Simulation summary

LiMgBi (R-3m, rhombohedral)
functional: PET-OMat-S (machine-learned potential)
formation energy: -0.39 eV/atom

In2Se2S (Cm, monoclinic)
functional: MACE-MPA-0+D3(BJ) (machine-learned potential)
formation energy: -0.57 eV/atom

BaAuZnGa2 (I-4m2, tetragonal)
functional: hybrid DFT (HSE06)
formation energy: -0.45 eV/atom

LuPd2Ag (P4/mmm, tetragonal)
functional: TM
formation energy: -0.68 eV/atom

Sc6Al2BO (Fm-3m, cubic)
functional: SCAN
formation energy: -1.05 eV/atom

CsIrO2 (P-3m1, trigonal)
functional: DFT (r2SCAN)
formation energy: -0.84 eV/atom

P4Se4Br3Cl (Cm, monoclinic)
functional: r²SCAN+D3(BJ)
formation energy: -0.22 eV/atom

Li4NI (P4/nmm, tetragonal)
functional: rVV10
formation energy: -0.58 eV/atom